[r²SCAN+rVV10] NpRb2ScTe4 (P2/m): m_e* = 0.66 m_e